DFT results

AsTaCl8 (P2) was studied in PET-OMat-S+D3(BJ) (machine-learned potential), where its formation energy from the elements equals -1.38 eV per atom. Within EAM (force field), hexagonal Al<sub>7</sub>Co (P-6m2, no. 187) (remark: doubtful: it relaxed to a cell whose proportions differ from the given one's by over 8%) is found to have a G<sub>H</sub> of 30.02 GPa, a Hill Young's modulus E<sub>H</sub> of 80.46 GPa, an elastic stiffness coefficient c<sub>11</sub> of 145.8 GPa, an elastic stiffness coefficient c<sub>12</sub> of 74.04 GPa, an elastic stiffness coefficient c<sub>13</sub> of 53.38 GPa and an elastic stiffness coefficient c<sub>33</sub> of 113.8 GPa.